First-principles data

[DD-RSH-CAM] wurtzite CdS [P6₃mc, #186], O interstitial defect: nearest-neighbour distance d_NN of O (neighbour: S), charge +1 = 1.54 angstrom, nearest-neighbour distance d_NN of O (neighbour: S), charge 0 = 1.60 angstrom